[harmonic transition-state theory on RPBE//rev-vdW-DF2] reaction Ir(EtCp)(chd)* → Ir(EtCp)* + chd* on Ir(111) precovered with 7.4 O per nm², 1.61 nm² cell, chd: 1,3-cyclohexadiene (remark: any barrier to entering the layer is left out; DFT didn't follow the whole path; may be too fast, as any rise to the separated fragments isn't counted): log10 of the unblocked reaction probability per gas-surface encounter at 300 °C (no blocking by the layer) = -24.9
[harmonic transition-state theory on r2SCAN+rVV10//rev-vdW-DF2] elementary step H2O2* → OOH* + H* on PF3-covered Rh(111) with 3.0 preadsorbed PF3 per nm², 1.01 nm² cell (remark: the same calculation in rev-vdW-DF2 missed its lab check on clean surfaces' barriers; any barrier to entering the layer is left out; only an estimate, as no saddle converged; the slab's lower magnetic state isn't used; further bonds break past the saddle): log10 of the unblocked reaction probability per gas-surface encounter at 300 °C (no blocking by the layer) = 0.0
[harmonic transition-state theory on RPBE//rev-vdW-DF2] reaction MoCp(CO)2(NO)* → MoCp(CO)2* + NO* on Mo(321) precovered with 10.8 NH per nm², 1.67 nm² cell (remark: the barrier may be far too high, as the path may not begin at the reactant's lowest pose; only an estimate, as no saddle converged; may be too fast, as any rise to the separated fragments isn't counted): log10 of the unblocked reaction probability per gas-surface encounter at 300 °C (no blocking by the layer) = -30.6
[harmonic transition-state theory on optB88-vdW//rev-vdW-DF2] reaction Ru(PhEt)(chd)* → Ru(cyclo[C(CH2CH2)CHCHCHCHCH])(chd)* + H* on Ru(10-15) precovered with 5.9 CO per nm², 1.69 nm² cell, PhEt: ethylbenzene, chd: 1,3-cyclohexadiene (remark: the same calculation in rev-vdW-DF2 missed its lab check on clean surfaces' barriers; may be too fast, as any rise to the separated fragments isn't counted): log10 of the unblocked reaction probability per gas-surface encounter at 300 °C (no blocking by the layer) = 0.0
[harmonic transition-state theory on rev-vdW-DF2] dissociation of SiH3Cl* into SiH3* and Cl* on the Si-terminated C54 TiSi2(111) surface precovered with 15.4 F atoms/nm², 1.36 nm² cell (remark: this method missed its lab check on clean surfaces' barriers; the layer has a lower arrangement that the search missed; the barrier may be too high, as the path starts above the reactants' lowest state; the surface itself rearranges; counts from the reactant's rearranged layer; the top may be too high, as its layer is in a higher form than the reactant's; may include a further rebuilding of the surface): log10 of the unblocked reaction probability per gas-surface encounter at 300 °C (no blocking by the layer) = -18.7